First-principles data

With RPA@PBEsol, we obtain for VZrRuN2 (R3m) (remark: doubtful: it includes the strain energy of another functional's geometry) a ΔEf of -0.7 eV/atom.